First-principles data

According to transition-state theory on RPBE//r2SCAN+rVV10, the reaction MoO2Cl* → MoO2* + Cl* (further dissociation; following MoO2Cl2 → MoO2Cl* + Cl*; the grafted Mo is bonded to three Ru of the surface) on Ru(0001) clean surface (A = 1.01 nm² per surface cell) (remark: not checked against measurements; a higher saddle may lie on the way) has a log10(k/s⁻¹) at 100 °C of 0.5, a log10(k/s⁻¹) at 200 °C of 2.9, a log10(k/s⁻¹) at 300 °C of 4.5 and a log10(k/s⁻¹) at 400 °C of 5.6.

At the transition-state theory on HSE06-D3(BJ)//r2SCAN+rVV10 with a ωB97M-V cluster correction level, the reaction Si2H6(g) → SiH3* + SiH3* (dissociative adsorption) at the two atoms of one dimer (bare Si and bare Si) on Si0.75Ge0.25(001) 2×1 surface with spectator H adatoms away from the reaction site (A = 2.41 nm² per surface cell) (remark: r2SCAN+rVV10 missed its lab check on barriers; one random arrangement of the alloy) shows a log k (base 10, s⁻¹) referenced to the adsorbed state, T = 800 °C of 10.2 and a log k (base 10, s⁻¹) referenced to the adsorbed state, T = 1000 °C of 10.5.